crystal, space group, system, method, remark, result
2H-MoS2, P63/mmc, "P on S's site next to interstitial H, 2H polytype, at the measured lattice, charge 0", r²SCAN, "such values missed their lab check, which had only other elements", "mean initial-state S 2p binding energy shift of 5 atoms at 4.9 Å from the defect centre, relative to the pristine crystal -0.07 eV"
2H-tungsten disulphide, "P6_3/mmc, no. 194", "Nb on the W site, 2H, expt. lattice, -1 charge state", r²SCAN, "such values missed their lab check, which had only other elements", "mean initial-state S 2p binding energy shift of 6 atoms at 2.4 Å from the defect centre, relative to the pristine crystal -0.77 eV; mean initial-state W 4f binding energy shift of 6 atoms at 3.2 Å from the defect centre, relative to the pristine crystal -0.52 eV; mean initial-state S 2p binding energy shift of 3 atoms at 4.0 Å from the defect centre, relative to the pristine crystal -0.42 eV"